Calculated properties

Compound & Symmetry & System & Functional & Remark & Result \\
\hline
Mn5Si3-type Nb$_5$Si$_3$ & - & nickel at the silicon position, 1 in 12 & DFT-PBEsol & doubtful: the average over energy may be far from the value at the Fermi level itself, and can even change the other way & DOS within ~0.4 eV of E$_F$ 0.709 states/eV per atom \\
Pd3Se & Cmcm & - & HISS & - & DOS within ~0.4 eV of E$_F$ 0.242 states/eV per atom \\
Sn5HgSe6 & C2/m & Pb substituting for Sn (site 1 of 3), 1 in 15 & hybrid DFT (HSE06) & - & DOS within ~0.4 eV of E$_F$ 0.102 states/eV per atom \\
Sn2Ge9Si5 & Cm & - & DFT (LDA) & - & DOS within ~0.4 eV of E$_F$ 0.080 states/eV per atom \\
ScRu2P2 & I4/mmm & neutral Ru vacancy, 25-atom cell & hybrid DFT (HSE06) & - & DOS within ~0.4 eV of E$_F$ 0.290 states/eV per atom \\
Co$_8$NiB$_2$Si$_4$ & No. 121 & neutral nickel-on-cobalt antisite defect, 30-atom cell & SOGGA & - & DOS within ~0.4 eV of E$_F$ 0.812 states/eV per atom \\
HfPd$_{12}$In$_3$ & No. 123 & lithium at the palladium position (site 2 of 5), 1 in 24 & hybrid DFT (HSE06) & - & DOS within ~0.4 eV of E$_F$ 0.293 states/eV per atom \\
Ca$_2$Pd$_3$Sb & No. 194 & - & DFT (LDA) & - & DOS within ~0.4 eV of E$_F$ 0.499 states/eV per atom \\
ScZrAl & No. 107 & tantalum at the zirconium position, 1 in 9 & DFT-PBEsol & - & DOS within ~0.4 eV of E$_F$ 0.866 states/eV per atom \\
Sr6AgIn & C2/m & neutral In interstitial, 32-atom cell & vdW-DF3-opt1 & - & DOS within ~0.4 eV of E$_F$ 0.970 states/eV per atom \\
L12 TiIr3 & Pm-3m & Mo substituting for Ti, 1 in 8 & TM & - & DOS within ~0.4 eV of E$_F$ 0.651 states/eV per atom \\
Pt3TeSe4S & Cm & - & rev-vdW-DF2 & - & DOS within ~0.4 eV of E$_F$ 0.278 states/eV per atom; ΔE$_{mix}$ vs. Cm Pt$_3$TeS$_5$ and Cm Pt$_3$TeSe$_5$ 5.304 meV atom⁻¹ \\
MgScRhZn & No. 216 & copper at the rhodium position, 1 in 8 & r²SCAN+SOC & - & DOS within ~0.4 eV of E$_F$ 0.537 states/eV per atom \\
Nb$_4$SiC$_2$ & No. 63 & antimony at the silicon position, 1 in 6 & DFT (r2SCAN) & - & DOS within ~0.4 eV of E$_F$ 0.413 states/eV per atom \\
L10 VIr & P4/mmm & - & MS-B86bl & - & DOS within ~0.4 eV of E$_F$ 1.025 states/eV per atom \\
AuSnBi2 & P4/nmm & - & r²SCAN+rVV10 & - & DOS within ~0.4 eV of E$_F$ 0.506 states/eV per atom \\
TiCoSi & P-62m & Cd substituting for Co, 1 in 9 & TM & - & DOS within ~0.4 eV of E$_F$ 0.687 states/eV per atom \\
Ir2InGa & P4/mmm & Pb substituting for Ga, 1 in 8 & DFT-PBEsol & - & DOS within ~0.4 eV of E$_F$ 0.330 states/eV per atom \\
Ru$_2$CoNi$_3$Al$_6$ & No. 99 & neutral aluminum-on-nickel antisite defect (next to 8 Al, 5 Ni and 1 Ru), 48-atom cell & r²SCAN+rVV10 & - & DOS within ~0.4 eV of E$_F$ 0.403 states/eV per atom \\
TiTa2B4 & Immm & W substituting for Ta, 1 in 10 & SOGGA & - & DOS within ~0.4 eV of E$_F$ 0.218 states/eV per atom \\
Ca$_2$Ni$_4$AlSi$_3$ & No. 21 & - & hybrid DFT (HSE06) & - & DOS within ~0.4 eV of E$_F$ 0.468 states/eV per atom \\
In$_5$Bi$_2$Te & No. 42 & - & DFT (LDA) & - & DOS within ~0.4 eV of E$_F$ 0.446 states/eV per atom \\
Mn3Pd12Sb & P4/mmm & - & DFT (r2SCAN) & - & DOS within ~0.4 eV of E$_F$ 0.671 states/eV per atom; spin polarization around the Fermi energy -11.45 %; largest local spin magnetic moment μ$_{spin}$ 4.296 μB \\
Co$_8$Ni$_2$Pt & No. 12 & - & SOGGA & - & DOS within ~0.4 eV of E$_F$ 1.133 states/eV per atom; spin polarization around the Fermi energy -65.94 %; largest local spin magnetic moment μ$_{spin}$ 1.713 μB \\
Hf$_{13}$Re$_2$Te$_{10}$ & No. 79 & far pair & DFT (LDA) & - & DOS within ~0.4 eV of E$_F$ 0.464 states/eV per atom \\
TaRuGe & P-6m2 & neutral Ta vacancy, 36-atom cell & DFT-PBEsol & - & DOS within ~0.4 eV of E$_F$ 0.599 states/eV per atom \\
V$_3$Mo$_2$Ru & No. 123 & manganese at the ruthenium position, 1 in 4 & DFT (r2SCAN) & - & DOS within ~0.4 eV of E$_F$ 0.627 states/eV per atom \\
Ni2AuIn2 & P4/mbm & Pb substituting for In, 1 in 12 & DFT-PBEsol & - & DOS within ~0.4 eV of E$_F$ 0.486 states/eV per atom \\
Zr$_2$AgIn & No. 139 & - & hybrid DFT (HSE06) & - & DOS within ~0.4 eV of E$_F$ 0.783 states/eV per atom \\
MgZr$_3$N & No. 47 & - & HSEsol & - & DOS within ~0.4 eV of E$_F$ 0.430 states/eV per atom \\
CsNaCd$_2$Sb$_2$ & No. 164 & - & HSEsol & - & DOS within ~0.4 eV of E$_F$ 0.042 states/eV per atom \\
PdNiGe & No. 129 & - & HSE12s & - & DOS within ~0.4 eV of E$_F$ 0.141 states/eV per atom \\